amorphous SiO₂ with 4.1 OH/nm², reaction O-[C5H15N2Si]* + MoCl5 → O-MoCl4* + [C5H15N2Si]Cl at a full inhibitor layer of tris(dimethylamino)(methyl)silane (bound by SiMe(NMe2)3 + H* → SiC5H15N2* + C2H7N; 1.4 per nm²), less one molecule per cell,, 1.45 nm² periodic slab, gas held at 10 Pa by transition-state theory on r2SCAN+rVV10 (remark: not checked against measurements; one patch of a glass that a learned potential made; the slab has a lower form; with estimated vibrations) => log10 of the attempt frequency for reaction from the adsorbed state in s⁻¹ at 400 °C 13.2, log10 k_fwd (k_fwd in s⁻¹, adsorbed reactant) at 400 °C -10.0
clean (0001) facet of Ru, reaction [C6H17N2Si]* + Hf(OtBu)4 → OtBu* + [C6H17N2Si]Hf(OtBu)3* (Hf(OtBu)4 = tetrakis(tert-butoxo)hafnium) at a full inhibitor layer of bis(dimethylamino)dimethylsilane (bound by SiMe2(NMe2)2 → SiC6H17N2* + ½ H2; 1.9 per nm²), less one molecule per cell,, 1.57 nm² periodic slab, gas held at 10 Pa by transition-state theory on r2SCAN+rVV10 (remark: not checked against measurements; from a constrained structure, not a true saddle; with estimated vibrations) => log10 of the attempt frequency for reaction from the adsorbed state in s⁻¹ at 250 °C 11.8, log10 k_fwd (k_fwd in s⁻¹, adsorbed reactant) at 250 °C -16.5
clean (110) facet of W, reaction Hf(NMe2)4 → Hf(NMe2)3* + NMe2* (Hf(NMe2)4 = tetrakis(dimethylamido)hafnium) at a full inhibitor layer of butylamine (bound by BuNH2 → C4H10N* + ½ H2; 6.1 per nm²), 1.48 nm² periodic slab, gas held at 10 Pa by transition-state theory on r2SCAN+rVV10 (remark: not checked against measurements; a surface atom is drawn up, over an unknown barrier; from a constrained structure, not a true saddle; with estimated vibrations) => log10 of the attempt frequency for reaction from the adsorbed state in s⁻¹ at 250 °C 8.2, log10 k_fwd (k_fwd in s⁻¹, adsorbed reactant) at 250 °C -83.2